DFT results

| compound | space group | case | method | result |
|---|---|---|---|---|
| Mn3Fe3Ni4 | P4/mmm | (110) surface, 6.9 Å film | DFT-r2SCAN | mean density of states in a window of roughly ±0.2 eV centred on EF 0.777 states/eV per atom; spin polarization around the Fermi energy -39.62 %; largest on-site spin moment 4.073 μ_B |
| Ti2C | P-3m1 | (10-10) surface, 10.5 Å film | DFT-r2SCAN | mean density of states in a window of roughly ±0.2 eV centred on EF 1.004 states/eV per atom |
| Al2Rh3W | - | (101) thin film, t_film ≈ 11 Å, surface ∥ parent {301}_tet, Ti replacing the outermost Al | DFT-r2SCAN | mean density of states in a window of roughly ±0.2 eV centred on EF 0.508 states/eV per atom |
| orthorhombic Ag3Au4 | #71 | (110)-oriented surface, 11.7 Å slab | DFT-r2SCAN | mean density of states in a window of roughly ±0.2 eV centred on EF 0.278 states/eV per atom |